Task: estimate the r²SCAN+D4 result for AlS (R3m, No. 160).
Answer: elastic shear modulus 21 GPa and elastic modulus 51 GPa

Q: What does r²SCAN+rVV10 give for InScSe$_3$ (Cmc2$_1$, No. 36)?
A: The elastic shear modulus is 16 GPa and the elastic modulus is 42 GPa.

Task: estimate the r²SCAN result for FeGe$_3$Mn$_4$ (P$\bar{3}$1m, No. 162).
Answer: elastic shear modulus 60 GPa and elastic modulus 152 GPa

Task: estimate the r²SCAN result for Ti4MoN4 (I4/m).
Answer: elastic shear modulus 177 GPa and elastic modulus 436 GPa